DFT results

reaction Rh(EtCp)(chd)* → Rh(cyclo[C(CHCH3)CHCHCHCH])(chd)* + H* on Rh(211) precovered with 7.9 O per nm², 1.78 nm² cell, chd: 1,3-cyclohexadiene by harmonic transition-state theory on rev-vdW-DF2 (remark: this method missed its lab check on clean surfaces' barriers; the layer rearranges into a higher form than its reference, and a lower one may exist; an adsorbate's ring lies on the surface, and has nearly left its metal; may be too fast, as any rise to the separated fragments isn't counted) -> log10(k1/s⁻¹), forward step, T = 200 °C 6.3, log10(k1/s⁻¹), forward step, T = 300 °C 7.5, log10(k1/s⁻¹), forward step, T = 400 °C 8.3
the reaction N2O* → NO* + N* on Ru(0001) precovered with 0.6 cymene per nm², 1.59 nm² cell, cymene: p-cymene by harmonic transition-state theory on rev-vdW-DF2 (remark: this method missed its lab check on clean surfaces' barriers) -> log10(k1/s⁻¹), forward step, T = 200 °C 12.1, log10(k1/s⁻¹), forward step, T = 300 °C 12.2, log10(k1/s⁻¹), forward step, T = 400 °C 12.3, log10 of the site-normalized backward rate constant in s⁻¹ at unit coverages, 300 °C -7.6
HCOOH* dissociation into COOH* + H* on the Ir(211) surface at an acac coverage of 1.6 nm⁻², 1.82 nm² cell, acac: acetylacetonate by harmonic transition-state theory on rev-vdW-DF2 (remark: this method missed its lab check on clean surfaces' barriers; the layer rearranges into a lower form than its reference; the layer has a lower arrangement that the search missed; counts from the reactant's rearranged layer; the top may be too high, as its layer is in a higher form than the reactant's; the search may have missed a lower arrangement of the layer) -> log10(k1/s⁻¹), forward step, T = 200 °C 10.3, log10(k1/s⁻¹), forward step, T = 300 °C 10.6, log10(k1/s⁻¹), forward step, T = 400 °C 10.9
cleavage of hydrogen from surface-bound CH₃NCH₂, with CH₃NCH and H both staying adsorbed, on Ni₂Al₃(101̄1) terminated by aluminum by harmonic transition-state theory on RPBE//rev-vdW-DF2 -> log10(k1/s⁻¹), forward step, T = 200 °C 8.1, log10(k1/s⁻¹), forward step, T = 300 °C 9.1, log10(k1/s⁻¹), forward step, T = 400 °C 9.8, log10 of the site-normalized backward rate constant in s⁻¹ at unit coverages, 300 °C 8.5, log10 of the reaction probability per incident gas molecule at 300 °C 0.0
reaction MoO2(acac)2* → MoO2(acac)* + acac* on Mo(110) precovered with 4.6 O per nm², 1.75 nm² cell, acac: acetylacetonate by harmonic transition-state theory on r²SCAN+rVV10//rev-vdW-DF2 (remark: the same calculation in rev-vdW-DF2 missed its lab check on clean surfaces' barriers; DFT didn't follow the whole path; may be too fast, as any rise to the separated fragments isn't counted; further bonds break past the saddle) -> log10(k1/s⁻¹), forward step, T = 200 °C 3.1, log10(k1/s⁻¹), forward step, T = 300 °C 4.8, log10(k1/s⁻¹), forward step, T = 400 °C 6.1, log₁₀ of the reaction probability per gas-surface collision at 300 °C, without blocking by the layer 0.0
the reaction cyclo[CH(CH3)CH2N(CH3)2SiHO]* → SiHN(CH2CH(CH3)(O))(CH3)2* on Ni(111) by harmonic transition-state theory on r²SCAN+rVV10//rev-vdW-DF2 (remark: the same calculation in rev-vdW-DF2 missed its lab check on barriers) -> log10(k1/s⁻¹), forward step, T = 200 °C -0.6, log10(k1/s⁻¹), forward step, T = 300 °C 1.6, log10(k1/s⁻¹), forward step, T = 400 °C 3.2, lg(k_rev/s⁻¹) at 300 °C 8.0
cleavage of iodine from surface-bound NiI₂, with NiI and I both staying adsorbed, on NiAl(100) terminated by aluminum by harmonic transition-state theory on RPBE//rev-vdW-DF2 -> log10(k1/s⁻¹), forward step, T = 200 °C 12.4, log10(k1/s⁻¹), forward step, T = 300 °C 12.4, log10(k1/s⁻¹), forward step, T = 400 °C 12.4, log10 of the site-normalized backward rate constant in s⁻¹ at unit coverages, 300 °C 10.3
reaction MoH2Cp2* → MoHCp2* + H* on Si-terminated tetragonal MoSi2(112) precovered with 7.3 H per nm², periodic surface cell of 1.65 square nanometres by harmonic transition-state theory on r²SCAN+rVV10//rev-vdW-DF2 (remark: the same calculation in rev-vdW-DF2 missed its lab check on clean surfaces' barriers; the surface itself rearranges; may be too fast, as any rise to the separated fragments isn't counted) -> log10(k1/s⁻¹), forward step, T = 200 °C 5.8, log10(k1/s⁻¹), forward step, T = 300 °C 7.0, log10(k1/s⁻¹), forward step, T = 400 °C 7.9
adsorbed CH₃N(CH₂)CH₂ → adsorbed CH₂N(CH₂)CH₂ + adsorbed H on η2-CuAl(001) with Al/Cu termination, lattice axes labelled so that b < c < a by harmonic transition-state theory on rev-vdW-DF2 (remark: this method missed its lab check on barriers) -> log10(k1/s⁻¹), forward step, T = 200 °C 0.0, log10(k1/s⁻¹), forward step, T = 300 °C 2.3, log10(k1/s⁻¹), forward step, T = 400 °C 4.0, log10 of the site-normalized backward rate constant in s⁻¹ at unit coverages, 300 °C 7.0
CHOH(ads) → HCO(ads) + H(ads) on HfN(100) with mixed Hf/N termination by harmonic transition-state theory on rev-vdW-DF2 (remark: this method missed its lab check on barriers) -> log10(k1/s⁻¹), forward step, T = 200 °C 7.3, log10(k1/s⁻¹), forward step, T = 300 °C 8.2, log10(k1/s⁻¹), forward step, T = 400 °C 8.8, log10 of the site-normalized backward rate constant in s⁻¹ at unit coverages, 300 °C -4.4
elementary step C₂H₄* → CH₂CH* + H* on the Al/Cu-terminated θ-CuAl₂(101) surface by harmonic transition-state theory on r²SCAN+rVV10//rev-vdW-DF2 (remark: the same calculation in rev-vdW-DF2 missed its lab check on barriers) -> log10(k1/s⁻¹), forward step, T = 200 °C 2.9, log10(k1/s⁻¹), forward step, T = 300 °C 4.7, log10(k1/s⁻¹), forward step, T = 400 °C 5.9, log10 of the site-normalized backward rate constant in s⁻¹ at unit coverages, 300 °C 1.4, log10 of the reaction probability per incident gas molecule at 300 °C -6.7
dissociation of adsorbed SiH₂I₂ into SiHI₂* and H* on Si-terminated CoSi₂(111) bearing 1.3 ⁱPr-amd per nm², 1.49 nm² cell, iPr-amd: N,N'-diisopropylacetamidinate by harmonic transition-state theory on optB88-vdW//rev-vdW-DF2 (remark: the same calculation in rev-vdW-DF2 missed its lab check on clean surfaces' barriers; the barrier may be too low, as DFT didn't follow the whole path) -> log10(k1/s⁻¹), forward step, T = 200 °C 7.2, log10(k1/s⁻¹), forward step, T = 300 °C 8.2, log10(k1/s⁻¹), forward step, T = 400 °C 8.9, log10 of the site-normalized backward rate constant in s⁻¹ at unit coverages, 300 °C 1.4, log₁₀ of the reaction probability per gas-surface collision at 300 °C, without blocking by the layer -2.7
Zr(CH₃CH(CH₂)CH₃)Br₃* ⟶ ZrBr₃* + CH₃CH(CH₂)CH₃* over the Al termination of D023-type ZrAl₃(110) by harmonic transition-state theory on rev-vdW-DF2 (remark: this method missed its lab check on barriers) -> log10(k1/s⁻¹), forward step, T = 200 °C 8.5, log10(k1/s⁻¹), forward step, T = 300 °C 9.4, log10(k1/s⁻¹), forward step, T = 400 °C 10.0, log10 of the site-normalized backward rate constant in s⁻¹ at unit coverages, 300 °C 10.9